First-principles data

Q: What does RPBE//rev-vdW-DF2 give for Br–H bond scission in adsorbed HBr on Mo(110) with a Br precoverage of 3.6 × 10^14 cm⁻² (surface cell area 1.12 nm²) (remark: the saddle is mainly another motion than the bond's breaking)?
A: The reverse barrier height, E_b,rev, from products at infinite separation on the surface is 2.29 eV.